Calculated properties

formula & case & functional & remark & ΔH_rxn(298 K) [eV] \\
\hline
the reaction Ni(tmeda)Cl2(g) + 2/3 NH3(g) → Ni(s) + tmeda(g) + 1/3 N2(g) + 2 HCl(g) & tmeda: tetramethylethylenediamine & ωB97M-V with measured sublimation enthalpies & this method missed its lab check & 1.54 \\
reaction Ru(hfac)2(CO)2(g) + SiH4(g) → Ru(s) + SiH3OC(CF3)(CHC(CF3)(O))(g) + Hhfac(g) + 2 CO(g) & Hhfac: hexafluoroacetylacetone (enol), hfac: hexafluoroacetylacetonate & ωB97M-V with measured sublimation enthalpies & this method missed its lab check & 0.54 \\
reaction Pt(CH3)3Cp(g) + 23 O3(g) → Pt(s) + 8 CO2(g) + 23 O2(g) + 7 H2O(g) & - & CCSD(T) with measured sublimation enthalpies & - & -88.24 \\